Compound & Space group & System & Functional & Remark & Result \\
\hline
Pb7SnS8 & P4/mmm, no. 123 & neutral S-on-Pb antisite (site 4 of 4), 32 atoms per supercell, pure elements as reference & DFT (LDA) & doubtful: the cell's symmetry or starting geometry may have kept it from a lower structure & ΔE_f 3.17 eV \\
ordered HfTa0.5Nb1.5N3 & P3m1, no. 156 & Zr replacing Hf (site 1 of 2), 1 in every 8 substituted & DFT-r2SCAN & - & a-axis lattice constant 3.020 angstrom; cell length c 16.64 angstrom; average distance from the dopant site to its 6 nearest neighbors 2.258 angstrom; change in cell volume per atom 0.140 % \\
ordered CsLaS0.5Se1.5 & P3m1, no. 156 & - & LDA+SOC & - & calculated largest gap near E_F 1.944 eV; calculated HOMO-LUMO gap 1.944 eV \\
Ni4AgS8 & F-43m, no. 216 & - & DFT-r2SCAN & - & formation enthalpy -0.31 eV/atom \\
CaThI6 & C2/m, no. 12 & two-dimensional structure, number of layers: 1 & HISS+SOC & - & calculated lowest direct bandgap 3.861 eV \\
VNiGa & P63/mmc, no. 194 & - & HSEsol+SOC & - & mean density of states in a window of roughly ±0.2 eV centred on E_F 0.645 states/eV per atom \\
Sr2In2Bi2As & C2/m & Sb substituting for Bi, 1 in 8 & DFT-r2SCAN & - & a-axis lattice constant 12.95 angstrom; b lattice parameter 4.305 angstrom; cell length c 8.591 angstrom; average distance from the dopant site to its 7 nearest neighbors 3.357 angstrom; change in cell volume per atom -0.628 % \\
SnGe2SSe5 & Cm, no. 8 & - & rev-vdW-DF2 & doubtful: the gap is so narrow that the bands may be crossed or inverted & calculated electronic band gap 0.05 eV \\
W9NiSi6 & C2, no. 5 & neutral Si-on-W antisite (15-fold site), 32 atoms per supercell, pure elements as reference & DFT-PBEsol & - & ΔE_f 1.09 eV \\
ordered Cd0.6Zn0.4S & Imm2, no. 44 & - & DFT-r2SCAN & - & a-axis lattice constant 3.988 angstrom; b lattice parameter 20.04 angstrom; cell length c 5.726 angstrom \\
ordered MoS0.5SeTe0.5 & P3m1, no. 156 & neutral vacant Te site, 24 atoms per supercell, pure elements as reference & SevenNet-0 (machine-learned potential) & doubtful: it includes the strain energy of another functional's geometry & ΔE_f 1.40 eV \\
Ba4PdAg3 & Pmm2, no. 25 & Pt replacing Pd, 1 in every 4 substituted & DFT-PBEsol & - & substitutional energy -0.42 eV \\